Calculated properties

Crystal; Space group; Case; Functional; Remark; Result
m-hafnium dioxide; -; cobalt in an interstitial position, q = +3, S = 1, ~Ci; DD-PBE0 on HSE06 geometries; -; "net spin on all the Co atoms 1.87 electrons; net spin on all the Hf atoms 0.00 electrons; net spin on all the O atoms 0.13 electrons"
gallium(III) nitride (GaN); -; cobalt in an interstitial position, +1 charge state, spin-1, near-C_3v symmetry; DD-PBE0 on HSE06 geometries; -; "net spin on all the Co atoms 1.80 electrons; net spin on all the Ga atoms 0.02 electrons; net spin on all the N atoms 0.17 electrons"
diamond cubic Si; Fd-3m; Co on Si's site, charge -2, spin 3/2, about Td symmetry; DD-PBE0 on HSE06 geometries; sensitive to the k-mesh; "net spin on all the Co atoms 1.94 electrons; net spin on all the Si atoms 1.06 electrons"